{"formula": "AlInAs2(112) [zincblende (110)]/InSb(110)", "xc": "r2SCAN+rVV10", "interface separation energy [J/m2]": 0.627, "shortest distance across the interface [angstrom]": 2.65, "interface dipole [eV]": 0.231}
{"formula": "Ca2N/1L-MoSi2N4 contact", "xc": "r2SCAN+rVV10 with HSE06 band edges", "remark": "this method failed a lab check: a barrier's change between two contacts, against spectra", "φBn [eV]": -0.185, "φBp [eV]": 2.56}
{"formula": "Pt3Au on amorphous SiO2", "xc": "r2SCAN with HSE06 band edges", "remark": "a learned potential made the glass; doubtful", "φBp [eV]": 4.12}
{"formula": "InSe(0001) [P-6m2] on a WS2(0001) substrate", "xc": "r2SCAN+rVV10 with HSE06 band edges", "Ev(InSe) - Ev(WS2) [eV]": -0.182, "Ec(InSe) - Ec(WS2) [eV]": -0.585}
{"formula": "monolayer BiTeBr stacked on monolayer BiOI", "xc": "r2SCAN+rVV10", "interlayer adhesion energy [meV/Å²]": 10.1, "vertical distance between the layers [angstrom]": 3.60, "interface dipole [eV]": 0.0132}
{"formula": "Ag(111)/Cs2SnCl6(111)", "xc": "r2SCAN+rVV10", "remark": "this method failed a lab check: work of separation", "interface separation energy [J/m2]": 0.358}
{"formula": "Mo5Si3(101)/orthorhombic BiVO4(010)", "xc": "r2SCAN+rVV10", "remark": "this method failed a lab check: work of separation", "interface separation energy [J/m2]": 1.75}
{"formula": "CGaV3", "sg": "Cmcm", "xc": "r²SCAN", "elastic shear modulus [GPa]": 93, "elastic modulus (E) [GPa]": 240}
{"formula": "P42/mnm CoGa3(001) on P63/mmc YCuO2(11-22)", "xc": "r2SCAN+rVV10", "shortest distance across the interface [angstrom]": 1.84, "interface dipole [eV]": 0.765}
{"formula": "Ag(111)/Ca4As2O(001), lattice match 2", "xc": "r2SCAN+rVV10", "shortest distance across the interface [angstrom]": 2.77, "interface dipole [eV]": 1.96}
{"formula": "Ni(111)/trigonal La2O3(0001)", "xc": "r2SCAN+rVV10", "remark": "this method failed a lab check: work of separation", "interface separation energy [J/m2]": 1.27}
{"formula": "PaOBr3(10-1) on a Si(100) substrate", "xc": "r2SCAN+rVV10 with HSE06 band edges", "Ev(PaOBr3) - Ev(Si) [eV]": -1.79, "Ec(PaOBr3) - Ec(Si) [eV]": -0.107}
{"formula": "Ba2NF(10-14)/ZnIn2Se4(100)", "xc": "r2SCAN+rVV10", "interface separation energy [J/m2]": 0.919, "shortest distance across the interface [angstrom]": 1.84, "interface dipole [eV]": -2.76}
{"formula": "Hf3Al3C5(0001)/Hf(0001)", "xc": "r2SCAN+rVV10", "interface separation energy [J/m2]": 3.30, "shortest distance across the interface [angstrom]": 2.83, "work function of Hf3Al3C5 minus that of Hf [eV]": -1.36}
{"formula": "film of Cu(001) on GaPO4(01−12)", "xc": "r2SCAN+rVV10 with HSE06 band edges", "φBn [eV]": 1.55}
{"formula": "Fd-3m ZrW2(100) on Pbcn Rh2O3(100)", "xc": "r2SCAN+rVV10", "shortest distance across the interface [angstrom]": 2.01, "interface dipole [eV]": -0.574}
{"formula": "monolayer SnO stacked on monolayer HfS2", "xc": "HSE06 with r2SCAN's spin-orbit shift", "calculated bandgap of HfS2 [eV]": 2.01, "calculated bandgap of SnO [eV]": 3.96}
{"formula": "LaCuO3(01-12)/Po(100)", "xc": "r2SCAN+rVV10", "interface separation energy [J/m2]": 1.36, "shortest distance across the interface [angstrom]": 2.09, "work function of LaCuO3 minus that of Po [eV]": 1.36}
{"formula": "Sb2Te3(0001)/Zr3GeO8(001)", "xc": "r2SCAN+rVV10", "interface separation energy [J/m2]": 0.340, "shortest distance across the interface [angstrom]": 3.25, "interface dipole [eV]": -0.191}
{"formula": "Fm-3m Ag(100) on Fm-3m CaSe(100)", "xc": "r2SCAN+rVV10 with HSE06 band edges", "remark": "this method failed a lab check: a barrier's change between two metals on one substrate", "φBn [eV]": 0.907, "φBp [eV]": 1.94}
{"formula": "Fm-3m RbF(100) on P-4m2 AlGaAs2(001) [zincblende (100)]", "xc": "r2SCAN+rVV10 with HSE06 band edges", "Ev(RbF) - Ev(AlGaAs2) [eV]": -4.92, "Ec(RbF) - Ec(AlGaAs2) [eV]": 1.08}
{"formula": "OsAl2(001) on a Ba2HfS4(001) substrate", "xc": "r2SCAN+rVV10 with HSE06 band edges", "Ev(OsAl2) - Ev(Ba2HfS4) [eV]": 1.33, "Ec(OsAl2) - Ec(Ba2HfS4) [eV]": 0.743}
{"formula": "KHgF3(100)/BaZrN2(001)", "xc": "r2SCAN+rVV10", "interface separation energy [J/m2]": 2.29, "shortest distance across the interface [angstrom]": 2.06, "interface dipole [eV]": 1.91}
{"formula": "HfNTa2", "sg": "P4/nmm", "xc": "r²SCAN", "elastic shear modulus [GPa]": 84, "elastic modulus (E) [GPa]": 225}